compound & system & method & remark & result \\
\hline
the aqueous equilibrium [Co(H2O)6]²⁺ + C7H5O2⁻ ⇌ [Co(C7H5O2)(H2O)5]⁺ + H2O & ligand, in any protonation state: benzoate & LC-ωPBE-D3(BJ)/SMD//B3LYP-D4 with no outer waters & the same calculation in ωB97M-V/SMD missed its lab check; the method's mean absolute error on like measurements is 10.4 log units & binding constant expressed as log10 K at 25 °C 6.2 \\
N at the Σ17 (530)[001] symmetric tilt grain boundary in bcc W & interstitial, 1.14 solute atoms per nm² & LAK + Landauer transport & the same calculation in r2SCAN missed its lab check on pure metals' clean boundaries; may not be converged & solute-induced increase in specific grain boundary resistance 0.050 fΩ m²; area-specific resistance 1.82 fΩ m²; R̄ 57.2 %; Landauer conductance divided by cross-sectional area 0.3148 ×10¹⁵ S/m² \\
RuCl2(CO)3_ads + Al_ads → RuCl(CO)3_ads + AlCl_ads on (Al,Ru)-terminated RuAl(110) & - & harmonic transition-state theory on rev-vdW-DF2 & this method missed its lab check on barriers & log10 k_fwd (s⁻¹ per site, unit coverages) at 200 °C 8.4; log10 k_fwd (s⁻¹ per site, unit coverages) at 300 °C 9.2; log10 k_fwd (s⁻¹ per site, unit coverages) at 400 °C 9.8; log10 k_b (s⁻¹ per site, unit coverages) at 300 °C -0.3 \\
amorphous mixed oxide of indium, gallium and zinc in the atomic proportions 4:1:1 & Zn atom (bonded to 4 O; 2.28 Å from the defect) at interstitial H (charge -1; as a hydroxyl; nearest metals Zn at 2.3 Å, In at 2.6 Å, In at 2.6 Å, Zn at 2.9 Å and In at 3.0 Å) & r2SCAN & such values missed their lab check; a learned potential made the glass; it may ionize in a larger cell; metals trap two of the electrons, and in HSE06 such forms are almost never as stable as charge +1; the sign means little, as η is near 1 & ⁶⁷Zn NQCC (C_Q) 20.4 MHz; EFG tensor asymmetry 0.95 \\